First-principles data

TiTaSe4 (P2/m) was studied in r2SCAN+rVV10, where its shear modulus equals 29 GPa and its Young's modulus equals 71 GPa.